Computed values

Rh2GaSi in P4/mmm / r2SCAN meta-GGA / rhodium electric field gradient (Vzz): 1.16 ×10²¹ V/m² / EFG asymmetry parameter η at the Rh site: 0.00 / gallium electric field gradient (Vzz): -4.92 ×10²¹ V/m² / EFG asymmetry parameter η at the Ga site: 0.00 / magnitude of e²qQ/h at the Ga site: 20.4 MHz / highest pure quadrupole resonance frequency of gallium: 10.2 MHz
Ca3Ag2Au4 intermetallic in C2/m / r2SCAN meta-GGA / silver electric field gradient (Vzz): 6.20 ×10²¹ V/m² / EFG asymmetry parameter η at the Ag site: 0.05